{"compound": "In₃AlAs₂Sb₂", "space_group": "Amm2", "method": "DFT-HSE06", "calculated E_gap [eV]": 0.42}
{"compound": "Na2La2SbCl5", "space_group": "I4/mmm", "method": "revPBE0", "calculated E_gap [eV]": 1.18}
{"compound": "Cu₂SnO₄", "space_group": "C2/m", "method": "DFT-PBEsol", "calculated E_gap [eV]": 0.00}
{"compound": "Cd₃Sn₃Se₅Te", "space_group": "C2/m", "method": "HSEsol", "calculated E_gap [eV]": 0.00}
{"compound": "In₃N₂As", "space_group": "I4/mmm", "method": "AM05", "calculated E_gap [eV]": 0.00}
{"compound": "Ga₃SiCP₂N", "space_group": "Pm", "method": "DFT-HSE06", "calculated E_gap [eV]": 1.27}
{"compound": "Ti₃SnO₈", "space_group": "P2", "system": "+1.5% uniaxial strain along [100], other dimensions held", "method": "r²SCANh", "calculated E_gap [eV]": 3.67}
{"compound": "SrScAgSSe₂", "space_group": "Cmcm", "method": "evGW@r²SCAN", "calculated E_gap [eV]": 2.80}
{"compound": "Mg₃Hg₂STe₄", "space_group": "R3m", "method": "DFT-HSE06", "calculated E_gap [eV]": 1.15}
{"compound": "SrMgSi", "space_group": "Pnma", "system": "+2% uniaxial strain along [100], other dimensions held", "method": "revM11", "calculated E_gap [eV]": 4.40}
{"compound": "InGa₂", "space_group": "I4/mmm", "system": "+3% uniaxial strain along [100], other dimensions held", "method": "HSEsol", "calculated E_gap [eV]": 0.00}
{"compound": "Li₂SiSO₆", "space_group": "R3", "method": "DFT-HSE06", "calculated E_gap [eV]": 7.19}
{"compound": "Ni₂Ag₃", "space_group": "I4/mmm", "method": "DFT-PBEsol", "calculated E_gap [eV]": 0.00}
{"compound": "LuNiZn₄", "space_group": "F4̄3m", "method": "HISS", "calculated E_gap [eV]": 0.00}
{"compound": "VRhCoNi", "space_group": "Pmmm", "method": "DFT-PBEsol", "calculated E_gap [eV]": 0.00}
{"compound": "AlB₃NP₃", "space_group": "Pm", "method": "DFT-r2SCAN", "calculated E_gap [eV]": 0.00}
{"compound": "C₁₀H₈Br₂F₂Sb₂Pt", "space_group": "P1̄", "system": "+2% biaxial strain in the (100) plane, other dimensions held", "method": "HSE06+D3", "calculated E_gap [eV]": 0.92}
{"compound": "C2Br6Se", "space_group": "P21/m", "system": "at 3 GPa", "method": "evGW0@r²SCAN", "calculated E_gap [eV]": 2.06}
{"compound": "VW₃S₇Te", "space_group": "P3m1", "method": "PBEsol+SOC", "calculated E_gap [eV]": 0.00}
{"compound": "CCl₂F₂", "space_group": "Fdd2", "method": "evGW@r²SCAN", "calculated E_gap [eV]": 11.16}
{"compound": "Y₄SeO₂", "space_group": "R3̄m", "system": "+0.5% biaxial strain in the (11-20) plane", "method": "DFT-HSE06", "calculated E_gap [eV]": 0.00}
{"compound": "monoclinic benzene (C₆H₆)", "system": "-3% biaxial strain in the (001) plane", "method": "DD-PBE0", "calculated E_gap [eV]": 6.98}
{"compound": "monoclinic BaBiO₃", "space_group": "C2/m", "system": "+3% uniaxial strain along [001]", "method": "DFT-HSE06", "calculated E_gap [eV]": 0.95}
{"compound": "Ta6V2Pd", "space_group": "Immm", "system": "+1.5% uniaxial strain along [010], other dimensions held", "method": "DFT-PBEsol", "calculated E_gap [eV]": 0.00}